PBEsol gives Cu4Zr2Se3S3 [Cm] (-1.5% biaxial strain in the (001) plane) a theoretical band gap of 0.16 eV.
LDA predicts that Y2GaTe [R-3m] (on the lattice of La2GaTe) has a theoretical band gap of 0.00 eV.
PBEsol gives SrMoF6 [P312, #149] (under biaxial strain of +1.6% in the (11-20) plane) a theoretical band gap of 0.00 eV.
HSE06 gives Zr2IrNi3 [R-3m, #166] a theoretical band gap of 0.00 eV.